DFT-r2SCAN predicts that H interstitial in 2:1:3 (In:Ga:Zn) amorphous In-Ga-Zn oxide (charge +1 (hydroxyl), O–Zn bond length 2.12 Å, O–In 2.18 and 2.19 Å, H to next O 1.77 Å) (remark: a learned potential made the glass; this method's wavenumbers just missed their lab check) has a harmonic O-H stretch wavenumber of 3142 cm-1, a O-H bond length of 0.996 Å and a Bader charge of H of 0.62 e.
RPBE gives hcp-Ru STGB (20-21)[1-210] with Zn solute (one segregated atom for every 0.72 nm² of boundary) (remark: only its sign in r2SCAN was checked against measurements) a Rice-Wang change in the work of separation per solute atom (negative if embrittling) (solute at its most stable site on either fracture surface) of -0.80 eV.
RPBE//r2SCAN+rVV10 predicts that initially bare Cu(110), after adsorbing 5.6 F per nm² (0.72 nm² cell) (remark: r2SCAN+rVV10 missed its lab check on level shifts) has a work function of 6.17 eV and a change in work function from the unmodified surface of 1.87 eV.
ωB97M-V//r2SCAN+rVV10 gives the reaction MoO2Br2 → MoO2Br* + Br* on amorphous Ta2O5 with 4.7 OH per nm² (1.27 nm² cell) (remark: r2SCAN+rVV10 missed its lab check on barriers; a higher saddle may lie on the way; includes a surface proton's move; one patch of a glass that a learned potential made; other bonds change too; the saddle may be that of another motion; the slab has a lower form) an activation barrier (from the adsorbed state) of -0.03 eV.
ωB97M-V//r2SCAN+rVV10 predicts that the reaction Ge-H* + BCl3 → Ge-Cl* + BHCl2 on Si0.5Ge0.5(100)-(2×1), with one H on each dimer atom (1.22 nm² cell) (remark: r2SCAN+rVV10 missed its lab check on barriers; one random arrangement of the alloy) has an activation barrier (from the adsorbed state) of 0.60 eV and a transition-state energy (relative to the separated reactants) of 0.24 eV.
r2SCAN+rVV10 predicts that initially pristine α-Al2O3(0001) with HF adsorbed at 0.7 nm⁻² (A = 1.37 nm² per surface cell) has a number of broken back bonds in the cell of 0.0.
LAK on r2SCAN geometries predicts that an O atom (bonded to 1 Ga and 2 Zn; 3.85 Å from the defect) at an O vacancy (charge +2; the missing O was bonded to 2 In and 1 Ga; nearest metals Ga at 1.7 Å, In at 2.5 Å, In at 2.7 Å, Zn at 3.1 Å and In at 3.4 Å) in low-density a-InGaZnO4 model with ρ = 4.75 g·cm⁻³ (remark: such values missed their lab check; a learned potential made the glass) has a quadrupole coupling C_Q of ¹⁷O of 4.01 MHz.
a collision-limit estimate on r2SCAN-D4//PBE0-D3(BJ) gives the gas-phase reaction In(iPr-amd) → In + iPr-amd (iPr-amd: N,N'-diisopropylacetamidinato) (remark: not checked against measurements; spin-orbit coupling is treated only roughly) a log10 of an upper bound on the high-pressure rate constant in s⁻¹ (200 °C) of -17.1, a log10 of an upper bound on the high-pressure rate constant in s⁻¹ (300 °C) of -11.2 and a log10 of an upper bound on the high-pressure rate constant in s⁻¹ (400 °C) of -7.0.
DFT-r2SCAN predicts that nitrogen substituting for oxygen in amorphous gallium zinc oxide with Ga:Zn = 1:1 (charge +1, as N bonded to an O, with O bonded to Ga at 1.93 Å, Ga at 1.95 Å, Zn at 2.49 Å, and N bonded to Ga at 1.90 Å, Zn at 1.97 Å, Zn at 2.07 Å) (remark: a learned potential made the glass) has a O-N bond length of 1.530 Å, a highest harmonic wavenumber of the defect's atoms, with the host held of 778 cm-1, a Bader charge of that O of -0.93 e and a Bader charge of that N of -0.90 e.
PBEsol ΔSCF on r2SCAN+rVV10 geometries predicts that a C atom (bonded to 2 O and C, and to O of the surface) of intact adsorbed CF3COOH on 0.25 ML O(fcc)/Ir(111)-(2×2) (coverage 0.98 × 10¹⁴ cm⁻²) (remark: its lab check passed, but had no case like this; at best metastable, as a reacted form is lower; a bond of the surface opens) has a core-level C 1s binding energy (from the Fermi level, calibrated to one measured line) of 287.76 eV.
r2SCAN+rVV10 predicts that the etch step (*O)2Si(OH)2 + HF(g) → (*O)SiF(OH)2 + *OH (HF breaking the Si-O back bond; once the site has reacted with 1 H2O) on (101)-oriented α-cristobalite SiO2 with 4.9 single surface silanol groups per square nanometer (1.63 nm² slab model) has a zero-point correction to the activation barrier (from the adsorbed state) of -0.03 eV, a zero-point correction to the transition-state energy (relative to the separated reactants) of 0.06 eV, a zero-point correction to the adsorption energy before reaction of 0.09 eV and a zero-point correction to the reaction energy (from the separated reactants to the product) of 0.12 eV.
r2SCAN+rVV10 gives the reaction [C2H4S2]H* + MoCl5 → [C2H4S2]MoCl4* + HCl at a full inhibitor layer of 1,2-ethanedithiol (bound by ethanedithiol + NH2* → C2H5S2* + NH3; 3.4 per nm²), less one molecule per cell, on amorphous Si3N4 with surface densities of 4.3 NH2 and 4.3 NH per nm² (slab cell with a surface area of 1.16 nm²) (remark: not checked against measurements; its edge-sharing tetrahedra may be unusually reactive; one patch of a glass that a learned potential made; the reference layer relaxed to a lower form; the slab has a lower form) a transition-state energy (relative to the separated reactants) of -0.59 eV, an activation barrier (from the adsorbed state) of 0.74 eV, a reaction energy (from the separated reactants to the adsorbed products) of -1.04 eV and a reaction energy (from the separated reactants to the separated products) of -0.79 eV.
rev-vdW-DF2 predicts that surface-bound C2H4 on (10-11)-oriented hexagonal MoSi2 with silicon termination has a zero-point energy change on adsorption of 0.07 eV, a net Bader charge on the adsorbate of -1.15 e, a work function change on adsorption (one adsorbate per 1.07 nm²) of -0.50 eV and a highest harmonic wavenumber of the adsorbate of 3001 cm-1.
r2SCAN+rVV10 gives a slab model of the monoclinic HfO2 (100) surface (P21/c, free-standing, 6 cation layers) (peroxide-type oxygen adsorption on both sides, 2 O per side per 27 Å² cell) (remark: not checked against measurements) an effective coordination number in cation layer 1 (counted from the surface, mean of both faces) of 6.4, an effective coordination number in cation layer 2 (counted from the surface, mean of both faces) of 6.6 and an effective coordination number in cation layer 3 (counted from the surface, mean of both faces) of 6.7.
transition-state theory on optB88-vdW//r2SCAN+rVV10 gives the reaction Mo(NtBu)2(NMe2)2 → Mo(NtBu)2(NMe2)* + NMe2* (Mo(NtBu)2(NMe2)2 = bis(tert-butylimido)bis(dimethylamido)molybdenum) at a full inhibitor layer of 3-hexyne (bound by hexyne → C6H9* + ½ H2; 3.3 per nm²) on bare Mo(110) slab (1.54 nm² supercell, gas pressure 10 Pa) (remark: not checked against measurements; from a constrained structure, not a true saddle; its electronic state is in doubt; the final products' energy is unknown; with estimated vibrations) a log10 of the net rate per site in s⁻¹, ignoring competing reactions (150 °C) of -40.6, a log10 of the net rate per site in s⁻¹, ignoring competing reactions (250 °C) of -34.3 and a log10 of the net rate per site in s⁻¹, ignoring competing reactions (350 °C) of -30.0.
DFT-r2SCAN predicts that a Zn atom (neighbours O at 1.95, 1.99, 2.04 and 2.44 Å; nearest metal Zn at 2.97 Å; 1.84 Å from the defect) at an O vacancy (charge +1; the missing O was bonded to 4 Zn; nearest metals Zn at 1.8 Å, Zn at 1.8 Å, Zn at 1.9 Å, Zn at 2.1 Å and Ga at 3.4 Å) in amorphous 5:1:6 indium-gallium-zinc oxide (remark: a learned potential made the glass; it may ionize in a larger cell; this form is never the stable one in HSE06) has a net s spin on the atom (in its PAW sphere) of 0.031 electrons, a net p spin on the atom (in its PAW sphere) of 0.031 electrons and a net d spin on the atom (in its PAW sphere) of 0.007 electrons.
DFT-r2SCAN gives B2 AlPd (remark: not checked against measurements) a Fermi surface area summed over both spins of 37.7 Å⁻², a mean Fermi velocity of 11.4 ×10⁵ m/s and a density of states at the Fermi level of 0.295 states/(eV atom).
harmonic transition-state theory on r2SCAN+rVV10//rev-vdW-DF2 predicts that the surface reaction CH3NHCH_ads → CH3NHC_ads + H_ads on single-crystal Ni(111) (remark: the same calculation in rev-vdW-DF2 missed its lab check on barriers) has a log10 of the forward rate constant in s⁻¹ (200 °C) of 12.5, a log10 of the forward rate constant in s⁻¹ (300 °C) of 12.8, a log10 of the forward rate constant in s⁻¹ (400 °C) of 13.0 and a log10 of the backward rate constant in s⁻¹ (300 °C, per site at unit coverages) of 5.6.
r2SCAN with a full core hole gives an O atom (of a hydroxyl; neighbours In at 2.25 Å (which has 5 O), In at 2.30 Å (6 O), In at 2.35 Å (6 O); H at 0.996 Å; 1.0 Å from the defect) at interstitial H (charge +1; as a hydroxyl; nearest metals In at 2.6 Å, In at 2.6 Å, In at 2.9 Å, In at 3.0 Å and In at 3.2 Å) in amorphous In2O3 (1 eV broadening, energies calibrated against the measured ZnO peak) (remark: not checked against measurements; a learned potential made the glass) a peak cross-section of the O K-edge absorption (1st of 3 peaks) of 0.85 Mb, a peak cross-section of the O K-edge absorption (2nd of 3 peaks) of 1.16 Mb and a peak cross-section of the O K-edge absorption (3rd of 3 peaks) of 1.19 Mb.
r2SCAN+rVV10 gives the Ag(001)/P4mm-BaTiO3(001)/Ag(001) junction in short circuit (16 cation planes thick, ending in TiO2 below and BaO above, fcc Ag strained to fit the film, abrupt single-domain model, polarized toward the top interface, at the interface that the polarization points toward) (remark: not checked against measurements) an areal density of contacts from the film's Ba to the electrode's Ag of 31.8 per nm², a shortest length of contacts from the film's Ba to the electrode's Ag of 3.33 Å and a mean length of contacts from the film's Ba to the electrode's Ag of 4.06 Å.
r2SCAN+rVV10 gives Hf0.5Zr0.5O2:Ga (Pca2₁, 6.25% cation-site substitution, 1.56% of O sites vacant for charge balance) ((001) film, εxx = εyy = -3%, single SQS cell (Hf15Zr15Ga2O63)) a mean Born effective charge of Ga of 3.53 e, a mean Born effective charge of Hf of 5.21 e, a mean Born effective charge of Zr of 5.31 e and a mean Born effective charge of O of -2.62 e.
LAK on r2SCAN geometries gives an O atom (bonded to 4 In; 2.84 Å from the defect) at an O vacancy holding one H (charge -1; as H on metal; the missing O was bonded to 2 In and 1 Ga; nearest metals In at 1.8 Å, In at 2.2 Å, Ga at 2.9 Å, Ga at 3.2 Å and Ga at 3.2 Å) in amorphous In-Ga oxide (In:Ga = 2:1) (remark: such values missed their lab check; a learned potential made the glass; it may ionize in a larger cell; metals trap two of the electrons, and in HSE06 such forms are almost never as stable as charge +1) a quadrupole coupling C_Q of ¹⁷O of 1.80 MHz.
ωB97X-D3(BJ) predicts that the reactant complex of the gas-phase reaction Hf(N(CH3)2)3Cp + Si(OH)(NH2)3 → Hf(OSi(NH2)3)(N(CH3)2)3 + CpH (singlet; second reactant: a molecular model of a silanol on nitride; surface modeled: silicon nitride) has a Hf-C distance (bond that the reaction breaks) of 2.50 Å, a Hf-C Mayer bond order (bond that the reaction breaks) of 1.71, a H-O distance (bond that the reaction breaks) of 0.98 Å, a H-O Mayer bond order (bond that the reaction breaks) of 0.85, a Hf-O distance (bond that the reaction forms) of 3.43 Å and a Hf-O Mayer bond order (bond that the reaction forms) of 0.13.
RPBE//rev-vdW-DF2 gives the ligand dissociation step Nb(cyclo[CCHCHCHCH])(ad) → cyclo[CCHCHCHCH](ad) + Nb(ad) on the Si-terminated (10-12) facet of NbSi2 (remark: the surface itself rearranges; a much lower path may exist; DFT didn't follow the whole path; the saddle is mainly another motion than the bond's breaking) an activation barrier from the adsorbed reactant of 2.91 eV.